Calculated properties

1. zinc-blende gallium arsenide in F-43m, -1% (110) biaxial strain: PBEsol hole conductivity effective mass (directional harmonic mean) 0.084 m_0, strain energy Es 2.357 meV per atom, average in-plane stress (σxx + σyy)/2 (tensile > 0) -1.553 GPa [measured: unstrained GaAs (F-43m): hole mass 0.45 m_e (valence band mass)]
2. K3BaSe2I in P4/mmm: rev-vdW-DF2 (remark: doubtful) hole conductivity effective mass (directional harmonic mean) 0.495 m_0
3. GaInO3 in R32: PBEsol (remark: doubtful) hole conductivity effective mass (directional harmonic mean) 2.447 m_0
4. PZT 50/50 (Pb2ZrTiO6) in P4/mmm, 9 GPa: PBE hole conductivity effective mass (directional harmonic mean) 0.437 m_0
5. Ba3ZrPb2O9 in P-3m1, lattice parameters set to Ba3ZrSn2O9 values: r2SCAN (remark: doubtful) hole conductivity effective mass (directional harmonic mean) 0.732 m_0
6. Cs2Tl2BrCl5 in I4mm: PBEsol hole conductivity effective mass (directional harmonic mean) 0.544 m_0
7. BaSrPt2O6 in P-6m2: optB88-vdW hole conductivity effective mass (directional harmonic mean) 1.822 m_0
8. Pb2TiSnO6 in P4/mmm: PBE hole conductivity effective mass (directional harmonic mean) 0.454 m_0
9. Sc3In2AlN6 in P3m1: PBE hole conductivity effective mass (directional harmonic mean) 0.869 m_0
10. 2H delafossite silver aluminate: PBEsol (remark: doubtful) hole conductivity effective mass (directional harmonic mean) 2.337 m_0
11. H2CdTiO4 in Pm: PBE+U hole conductivity effective mass (directional harmonic mean) 1.138 m_0
12. yttrium orthoaluminate (YAlO3) in R32, under uniaxial strain of -3% in the [0001] direction, other dimensions fixed: PBEsol (remark: doubtful) hole conductivity effective mass (directional harmonic mean) 1.683 m_0
13. Ga3PAsSb in Imm2: PBEsol (remark: doubtful: the gap is so narrow that the bands may be inverted) hole conductivity effective mass (directional harmonic mean) 0.065 m_0
14. Ca2YInSe5 in Cmc21: r2SCAN hole conductivity effective mass (directional harmonic mean) 0.776 m_0
15. Li5PH2 in P4/mmm: PBE+D3 (remark: doubtful) hole conductivity effective mass (directional harmonic mean) 0.454 m_0
16. In2GaAl3N6 in Cm: LDA hole conductivity effective mass (directional harmonic mean) 0.624 m_0